First-principles data

| compound | system | functional | remark | isotropic hyperfine coupling A_iso of the ⁷³Ge nucleus [MHz] | ⁷³Ge dipolar hyperfine constant T (A∥ = a_iso + 2T) [MHz] |
|---|---|---|---|---|---|
| Ge | P–Bi complex (P_Ge–Bi_Ge), at the measured lattice, charge +1, spin 1/2, about Cs symmetry, nucleus: Ge with 4 Ge at 2.44 to 2.45 Å, 5.95 Å from the atom with the most spin, mean of 2 alike | DFT-HSE06 | this charge is never the stable one; the isotropic part lacks core polarization | -12.3 | -0.38 |